DFT results

A tellurium atom occupying a bromine lattice site in HfCl$_{2}$Br$_{2}$ [No. 13] (on 1 of 12 sublattice sites) was studied in r2SCAN+D3(BJ), where its substitution energy E$_{sub}$ equals 2.85 eV.

In substituting for Mg (site 1 of 3) in SrMg6Ga2 [P4/mmm] (1 in 24) was studied in HSE (remark: doubtful: it includes the strain energy of another functional's geometry), where its substitution energy E$_{sub}$ equals -0.50 eV.

An arsenic atom occupying a tellurium lattice site (next to 2 Mo and 1 W) in WMo$_{3}$Se$_{5}$Te$_{3}$ [No. 1] (on 1 of 6 sublattice sites) was studied in rVV10 (remark: doubtful: it relaxed to a cell whose proportions differ from the given one's by over 8%), where its substitution energy E$_{sub}$ equals 0.51 eV.

A gallium atom occupying a mercury lattice site in intermetallic Ba$_{2}$Hg [No. 139] (on 1 of 9 sublattice sites) was studied in rev-vdW-DF2, where its substitution energy E$_{sub}$ equals 0.25 eV.

Within MACE-MPA-0+D3(BJ) (machine-learned potential), a lanthanum atom occupying a lutetium lattice site in monoclinic fergusonite LuNbO$_{4}$ (on 1 of 4 sublattice sites) is found to have a substitution energy E$_{sub}$ of 0.60 eV.

Within HSE, a mercury atom occupying a copper lattice site in CuIn$_{3}$As$_{2}$Te$_{2}$ [No. 115] (on 1 of 4 sublattice sites) (remark: doubtful) is found to have a substitution energy E$_{sub}$ of 0.95 eV.

Within r2SCAN+rVV10, Ir substituting for Pb in tetragonal PbTiO3 [P4mm] (1 in 8) (remark: doubtful: the run may have ended in a false, metastable or unconverged electronic or spin state) is found to have a substitution energy E$_{sub}$ of 4.22 eV.

A sodium atom occupying a gallium lattice site (site 1 of 2) in 3R-GaSe (on 1 of 14 sublattice sites) was studied in rVV10, where its substitution energy E$_{sub}$ equals 0.34 eV.

Within r²SCAN, an antimony atom occupying a bismuth lattice site in La$_{4}$BiAs$_{2}$Se [No. 10] (on 1 of 4 sublattice sites) is found to have a substitution energy E$_{sub}$ of -0.56 eV.

Within HSE, a lead atom occupying a bismuth lattice site in cesium lithium bismuth chloride Cs$_{2}$LiBiCl$_{6}$ [No. 225] (on 1 of 4 sublattice sites) (remark: doubtful: it includes the strain energy of another functional's geometry) is found to have a substitution energy E$_{sub}$ of 1.23 eV.

Within mBEEF, a chlorine atom occupying an iodine lattice site (site 1 of 2) in Ba$_{4}$PbSeI$_{2}$ [No. 10] (on 1 of 8 sublattice sites) (remark: doubtful: it includes the strain energy of another functional's geometry) is found to have a substitution energy E$_{sub}$ of -0.67 eV.

Within r²SCAN, Ga substituting for Al in LaZnAl [P4/nmm] (1 in 8) is found to have a substitution energy E$_{sub}$ of -0.18 eV.

Within GGA-PBEsol, a cobalt atom occupying an iridium lattice site (site 2 of 3) in yttrium iron iridium phosphide Y$_{2}$FeIr$_{4}$P$_{3}$ [No. 21] (on 1 of 12 sublattice sites) is found to have a substitution energy E$_{sub}$ of 0.19 eV.

A bromine atom occupying a selenium lattice site (site 2 of 2) in 4H(b)-TaSe$_{2}$ (on 1 of 32 sublattice sites) was studied in rVV10 (remark: doubtful: the cell isn't fully relaxed), where its substitution energy E$_{sub}$ equals -0.59 eV.

Cd substituting for Pd in Pd2B [Pnnm] (1 in 16) was studied in DFT-LDA (remark: doubtful: it includes the strain energy of another functional's geometry), where its substitution energy E$_{sub}$ equals 1.32 eV.

Within r²SCAN, a cobalt atom occupying an antimony lattice site in famatinite (Cu$_{3}$SbS$_{4}$) (on 1 of 4 sublattice sites) is found to have a substitution energy E$_{sub}$ of -0.29 eV.